When the reaction [C2H3O2]* + Mo(cht)(CO)3 → [C2H3O2]Mo(cht)(CO)2* + CO (Mo(cht)(CO)3 = tricarbonyl(cycloheptatriene)molybdenum) at a full inhibitor layer of acetic acid (bound by AcOH + OH* → C2H3O2* + H2O; 3.4 per nm²) on amorphous SiO$_2$ with 4.1 OH per 100 Å² of surface (A = 1.45 nm², P = 10 Pa) is calculated with transition-state theory on optB88-vdW//r2SCAN+rVV10 (remark: not checked against measurements; one patch of a glass that a learned potential made; the slab has a lower form; with estimated vibrations), the Arrhenius activation energy of desorption of the gaseous product (250 °C) is 0.27 eV and the log10 of the rate constant of desorption of the gaseous product in s⁻¹ (250 °C) is 11.0.
We ran transition-state theory on HSE06-D3(BJ)//r2SCAN+rVV10 on the reaction C2H3O2* + H2O → AcOH + OH* at a full inhibitor layer of acetic acid (bound by AcOH + NH2* → C2H3O2* + NH3; 4.3 per nm²) on amorphous Si3N4 with 4.3 NH2 and 4.3 NH per nm² (1.16 nm² cell, gas at 10 Pa) (remark: r2SCAN+rVV10 missed its lab check on layers' densities and losses; its edge-sharing tetrahedra may be unusually reactive; one patch of a glass that a learned potential made; the slab has a lower form) and found that its Arrhenius activation energy of desorption of the gaseous product (250 °C) is 0.73 eV and its log10 of the rate constant of desorption of the gaseous product in s⁻¹ (250 °C) is 10.5.